According to r2SCAN, ZnAg7 [Fm-3m] has a volume of 16.9 Å³/atom. According to r2SCAN, ordered Na1.5Li0.5TcO3 [C2/m] has a volume of 10.7 Å³/atom. At the r2SCAN+rVV10 level, PuPbK2Cl8 [Pmmm] shows a volume of 28.0 Å³/atom. According to r2SCAN+U, NiAg2TlF8 [P2/m] has a volume of 14.8 Å³/atom. According to r2SCAN, AuCuSe2S2 [P21/m] has a volume of 21.3 Å³/atom. At the r2SCAN+rVV10 level, FeMnCuTe3 [P21/m] shows a volume of 24.1 Å³/atom. According to r2SCAN, Al11CoMg17 [Cm] has a volume of 19.2 Å³/atom. According to r2SCAN, SnCuLaS3 [P21/m] has a volume of 24.8 Å³/atom. According to r2SCAN, RuCrVSi [F-43m] has a volume of 12.5 Å³/atom. At the r2SCAN+rVV10 level, SnBiTlBr6 [P42nm] shows a volume of 37.7 Å³/atom. According to r2SCAN, La2Zn3In5 [Ibam] has a volume of 23.8 Å³/atom. At the r2SCAN+U level, Cu2CeNaCl8 [P-1] shows a volume of 26.6 Å³/atom. At the r2SCAN level, InCdLa2 [Fm-3m] shows a volume of 30.9 Å³/atom. According to r2SCAN, SnNi2Ca [P63/mmc] has a volume of 19.7 Å³/atom. According to r2SCAN, ordered TiFe2Ga0.5Al0.5 [P4/mmm] has a volume of 12.4 Å³/atom. According to r2SCAN, Zn7Ga6 [R-3m] has a volume of 16.3 Å³/atom.